Calculated properties

With harmonic transition-state theory on RPBE//rev-vdW-DF2, we obtain for the elementary step NiF₂* → NiF* + F* on the Ni-terminated (100) surface of δ-Ni₂Si (axes b < a < c) (remark: no saddle, as the path falls straight to the products) a log10 of the reverse rate constant in s⁻¹ at 300 °C, per site at unit coverages of 6.2.
With HSE06 on r²SCAN geometries, we obtain for a Ga atom (bonded to 5 O; 2.45 Å from the defect) at interstitial H (charge -1; as a hydroxyl; nearest metals Ga at 2.4 Å, Zn at 2.5 Å, Zn at 2.5 Å, In at 2.5 Å and Zn at 2.6 Å) in amorphous In-Ga-Zn-O (In:Ga:Zn = 2:1:3) (remark: such values missed their lab check; a learned potential made the glass; it may ionize in a larger cell; metals trap two of the electrons, and in HSE06 such forms are almost never as stable as charge +1; includes a lasting rearrangement of the glass) a ⁷¹Ga NMR quadrupolar coupling parameter C_Q of -25.5 MHz.
Calculations on a free-standing (110) film of 6 cation layers cut from tetragonal (P42/nmc) HfO2 (indexed on a 3.6 × 3.6 × 5.2 Å cell, with 2 HCl taken up on each face per 26 Å² cell) with HSE06 on r²SCAN+rVV10 geometries (remark: not checked against measurements; it may have no barrier to the lower form; the bare film was held to its symmetry; only metastable) yield an E_ads per HCl on the clean slab (negative if exothermic) of -1.417 eV.
Calculations on a Si atom (bonded to 3 H and N; one of 3 alike) of gaseous trisilylamine (SiH3(NSi2H6)) (isolated molecule) with RPBE ΔSCF on r²SCAN+rVV10 geometries yield an E_B(Si 2p3/2) (E_vac = 0, calibrated to one experimental line) of 107.08 eV and a Si 2p3/2 chemical shift referenced to the silicon atom bonded to 4 H in the free SiH₄ molecule of -0.02 eV.
Calculations on an atomic H adlayer on the Si/Ti-terminated C54-TiSi₂(131) surface (a < b < c) (1.11 nm² cell) with harmonic free energies on r²SCAN+rVV10//rev-vdW-DF2 (remark: not checked against measurements; rough, and ignores reactions) yield an equilibrium adsorbate coverage at 200 °C, p(H₂) = 10 Pa of 0.0 per nm², an equilibrium adsorbate coverage at 300 °C, p(H₂) = 10 Pa of 0.0 per nm² and an equilibrium adsorbate coverage at 400 °C, p(H₂) = 10 Pa of 0.0 per nm².
Calculations on one Ru atom on free-standing graphene with a trivacancy (where it lands, in a periodic sheet of 69 atoms) with r²SCAN+rVV10 yield an adatom-side work function of 4.47 eV.
With optB88-vdW//rev-vdW-DF2, we obtain for COOH* dissociation into CO* and OH* on Ni(111) (remark: the same calculation in rev-vdW-DF2 missed its lab check) a forward barrier E_a,fwd, referenced to the adsorbed reactant of 0.40 eV.
With scalar-relativistic CCSD(T), we obtain for a pair of neutral Fe and Rb atoms in vacuum (lowest electronic state found, classical scattering by the repulsive part of the potential, by centre-of-mass energy) (remark: not checked against measurements; less sure, as one determinant describes the pair poorly) a momentum-transport cross section for collisions at 100 eV of 3.81 Å², a momentum-transport cross section for collisions at 300 eV of 2.38 Å², a momentum-transport cross section for collisions at 1000 eV of 1.31 Å² and a momentum-transport cross section for collisions at 3000 eV of 0.664 Å².
With r²SCAN-D4/SMD//B3LYP-D4 with 12 explicit outer waters, we obtain for the aqueous equilibrium [OsO4(OH)]⁻ + H2O ⇌ [OsO4(OH)2]²⁻ + H⁺ (remark: the same calculation in ωB97M-V/SMD missed its lab check; the method's mean absolute error on like measurements is 2.6 log units) a pKa (25 °C) of 11.0.
Calculations on Fe on Ga's site next to interstitial H in β-Ga2O3 (C2/m) (charge +1, at a 6-fold site of Ga, Cs symmetry, local vibrational mode: the highest of 3, mainly a stretch of O-H) with HSE06 at r²SCAN's lattice (remark: rough, as the stretch pulls hard on its neighbours) yield a harmonic vibrational frequency of 2172 cm-1.
Calculations on the reaction CH3NCH2* → CH2NCH2* + H* on Ir(111) with optB88-vdW//rev-vdW-DF2 (remark: the same calculation in rev-vdW-DF2 missed its lab check) yield a forward barrier E_a,fwd, referenced to the adsorbed reactant of 0.88 eV and a TS energy vs. gas-phase reactant of -1.02 eV.
With CCSD(T)//ωB97X-D3(BJ), we obtain for the loss of I⁻ from TiI₂ on gas-phase electron attachment to leave neutral TiI (remark: not checked against measurements) an E_th (thermochemical, 0 K) of 0.77 eV.
With r²SCAN+rVV10, we obtain for the reaction Al-O + HF → Al-F + H-O of one molecule with one Al-O bond in Al₂SiO₅ glass (at one 1.8 Å bond picked as typical, with the attacked Al bonded to 4 O, and the leaving O to 1 Si and 2 Al at angles of 92° and 138° to the bond, in the product) (remark: a learned potential made the glass) a Bader charge on the attacked Al atom of 2.50 e, a Bader charge q(O) of the leaving atom of -1.54 e, a q_Bader(F of the molecule) of -0.88 e and a Bader charge of the transferred hydrogen of 0.67 e.
Calculations on the gas-phase reaction Ru(C6H6) + Si(OH)(NH2)3 → RuH(OSi(NH2)3)(C6H6) (second reactant: a molecular model of a silanol on nitride; surface modeled: silicon nitride) with r²SCAN-D4//ωB97X-D3(BJ) (ωB97X-V for some structures) (remark: not checked against measurements) yield an enthalpy of reaction at 298 K of -183.8 kJ/mol.
With ωB97M-V//r²SCAN+rVV10, we obtain for the reaction O-AlMe(OiPr)* + H2O → O-Al(OH)(OiPr)* + CH4 (co-reactant's ligand exchange; following O-H* + AlMe2(OiPr) → O-AlMe(OiPr)* + CH4; the grafted Al is bonded to one O and one OH of the surface) on hydroxylated α-cristobalite SiO₂(101) with 4.9 single silanols per nm² (1.63 nm² cell) (remark: r2SCAN+rVV10 missed its lab check on barriers; a lower path may exist) a surface reaction barrier from the adsorbed reactant, E_act of 1.29 eV, a transition-state energy relative to the separated reactants of 0.48 eV and a ΔE‡_rev (adsorbed products) of 2.08 eV.
Calculations on Hf on Al's site at the 1/2⟨110⟩ edge dislocation in Al (Fm-3m) (Burgers vector 1/2⟨110⟩, line along ⟨112⟩, glide plane (111), one defect per 9.8 Å of line) with RPBE on PBEsol geometries (remark: the same calculation in r2SCAN missed its lab check) yield an E_b to the dislocation, positive if attractive of 0.15 eV.
With scalar-relativistic ωB97M-V, we obtain for an isolated neutral Ag–Ag atom pair (lowest electronic state found, head-on collision, by centre-of-mass energy) (remark: not checked against measurements) a r_min at 1000 eV of 0.705 angstrom and a r_min at 3000 eV of 0.509 angstrom.
With LAK on r²SCAN geometries, we obtain for a Zn atom (bonded to 4 O; to 5 O without the defect; 2.61 Å from the defect) at an O vacancy holding one H (charge -1; as H on metal; the missing O was bonded to 2 In and 2 Zn; nearest metals In at 1.5 Å, In at 2.1 Å, Zn at 2.5 Å, Zn at 2.6 Å and Ga at 3.9 Å) in a-InGaZnO₄ at a low density of 5.24 g/cm³ (remark: such values missed their lab check; a learned potential made the glass; metals trap two of the electrons, and in HSE06 such forms are almost never as stable as charge +1) a ⁶⁷Zn quadrupolar coupling constant C_Q of 19.5 MHz.
With LAK on r²SCAN geometries, we obtain for an O atom (bonded to 2 Ga and 1 Zn; 3.23 Å from the defect) at interstitial H (charge -1; as a hydroxyl; nearest metals Zn at 2.4 Å, Ga at 2.4 Å, Zn at 2.6 Å, Ga at 2.9 Å and Zn at 3.2 Å) in amorphous In-Ga-Zn oxide (In:Ga:Zn = 1:3:6) (remark: such values missed their lab check; a learned potential made the glass; it may ionize in a larger cell; metals trap two of the electrons, and in HSE06 such forms are almost never as stable as charge +1) an electric quadrupole coupling constant C_Q of the O-17 nucleus of 5.75 MHz.
With rev-vdW-DF2//r²SCAN+rVV10, we obtain for Mo(C6H6)2 adsorbed on a full inhibitor layer of aniline (bound by aniline + OH* → C6H6N* + H2O; 4.5 per nm²) on amorphous Al2O3 with 7.2 OH per nm² (1.11 nm² cell) (remark: not checked against measurements; a structure isn't fully relaxed; one patch of a glass that a learned potential made; the slab has a lower form) an energy change on adsorption of the intact molecule (negative if bound) of -0.50 eV.
Calculations on gaseous GaH2(NMe2) (name: (dimethylamido)dihydridogallium) with r²SCAN-D4//ωB97X-D3(BJ) (remark: this method's mean absolute error is over its lab check's limit) yield a vertical ionisation energy (VIE) of 8.15 eV.
With rev-vdW-DF2, we obtain for CHCHCHCC on the Si-terminated PtSi(011) surface (axes b < a < c) (remark: the surface itself rearranges) a minimum adsorbate–surface C–Si distance of 1.82 angstrom, a minimum adsorbate–surface C–Pt distance of 2.10 angstrom, a longest C-C bond length in the adsorbate of 1.44 angstrom and a r_max(C–H), adsorbate-internal bonds of 1.10 angstrom.
Calculations on an O atom (neighbours In at 2.12 Å (which has 6 O), In at 2.13 Å (6 O), In at 2.14 Å (4 O); 2.59 Å from the defect) at interstitial H (charge -1; as H on metal; nearest metals In at 1.8 Å, Ga at 1.9 Å, In at 2.8 Å, In at 3.0 Å and In at 3.2 Å) in amorphous In-Ga-Zn oxide (In:Ga:Zn = 3:1:1) with DFT-r2SCAN (remark: not checked against measurements; a learned potential made the glass; usually not the lowest form at this charge; without the cell's charged background, about 0.2 eV higher per unit of positive charge; with the core hole its sign may differ) yield a ΔE_B(O 1s, initial state) with respect to the pristine-film O average of -0.55 eV and an initial-state oxygen 1s core-electron binding energy minus that of the same atom without the defect of -0.30 eV.
Calculations on the reaction PH2C(CH3)3(g) → PHC(CH3)3* + H* (dissociative adsorption) at two neighbouring rebonded atoms at a step's foot (bare Si and bare Si) on stepped Si(001)-(2×1) with rebonded SB steps, H-terminated except at the reaction site (4.73 nm² cell) with HSE06-D3(BJ)//r²SCAN+rVV10 (remark: not checked against measurements) yield an E_ads before reaction (negative = bound) of -1.86 eV and an E(product) − E(separated reactants) of -2.96 eV.
With r²SCAN on HSE06 geometries, we obtain for a F–H defect pair (F_O–Hᵢ) in HfZrO₄ (Pc) (polar orthorhombic phase, Hf and Zr in alternate (001) planes, charge -1, spin 1/2, on the O site with 1 Hf and 2 Zr at a mean 2.11 Å, about C1 symmetry, nucleus: O with 2 Hf at 2.11 to 2.22 Å and 2 Zr at 2.15 to 2.27 Å, 2.15 Å from the atom with the most spin) (remark: this charge is never the stable one) a ¹⁷O NQCC of -1.40 MHz and a N↑ − N↓ in the atom's Voronoi cell of 0.041 electrons.
With DFT-PBEsol, we obtain for layered h-ZnO (constrained flat) with 25% Mg on the cation sublattice and the dopants successively filling adjacent c-planes (stress-free, Zn36Mg12O48 cell) (remark: not checked against measurements) an E − E_wz of 69.5 meV per formula unit.
Calculations on a pair of neutral V and Cd atoms in vacuum (lowest electronic state found, classical scattering by the repulsive part of the potential, V striking Cd at rest, by laboratory energy) with scalar-relativistic r²SCAN (remark: not checked against measurements) yield a nuclear stopping power per unit atomic number density at 145 eV of 268 eV Å², a nuclear stopping power per unit atomic number density at 436 eV of 484 eV Å², a nuclear stopping power per unit atomic number density at 1453 eV of 873 eV Å² and a nuclear stopping power per unit atomic number density at 4359 eV of 1370 eV Å².
With r²SCAN-D4//ωB97X-D3(BJ), we obtain for the reaction Ge(NH₂)₃(g) → Ge(NH₂)₂(g) + NH₂(g) (remark: not checked against measurements) a bond dissociation energy D_0 of 1.49 eV.
With DFT-r2SCAN, we obtain for interstitial H in amorphous In-Ga-Zn oxide (In:Ga:Zn = 1:1:2) (charge -1, as a hydroxyl whose O is bonded to Zn at 2.08 Å, In at 2.10 Å, Zn at 2.22 Å, with the next O 1.56 Å from H) (remark: a learned potential made the glass; this method's wavenumbers just missed their lab check) a harmonic O-H stretching frequency of 2711 cm-1, a r(O–H) of 1.016 angstrom and a H Bader charge of 0.60 e.
Calculations on an O atom (bonded to 3 In and 1 Zn; 2.78 Å from the defect) at interstitial H (charge -1; as a hydroxyl; nearest metals In at 2.3 Å, In at 2.4 Å, In at 2.4 Å, In at 2.8 Å and In at 2.9 Å) in amorphous In-Ga-Zn-O (In:Ga:Zn = 3:1:2) with LAK on r²SCAN geometries (remark: such values missed their lab check; a learned potential made the glass; it may ionize in a larger cell; metals trap two of the electrons, and in HSE06 such forms are almost never as stable as charge +1) yield an electric quadrupole coupling constant C_Q of the O-17 nucleus of -2.29 MHz.
Calculations on an Al–vacancy defect pair (Al_Sn–Va_O) in rutile SnO₂ (P4₂/mnm) (charge +2, spin 1/2, about Cs symmetry, nucleus: Al with 5 O at 1.79 to 2.03 Å, part of the defect, 2.03 Å from the atom with the most spin) with PBEsol on HSE06 geometries (remark: the isotropic part lacks core polarization) yield a ²⁷Al isotropic hyperfine coupling constant of -15.0 MHz and an axial part b of the aluminum-27 hyperfine interaction (A∥ = A_iso + 2b) of 0.51 MHz.
Calculations on phenol adsorbed on bare NiSi(010), in the setting Pnma, whose b is the shortest axis (coverage 0.89 per nm², intact) with vdW-DF2 (remark: the thin slab distorts; the surface is metastable, as it has a lower form) yield a shortest C-Si bond length between adsorbate and surface of 2.00 angstrom.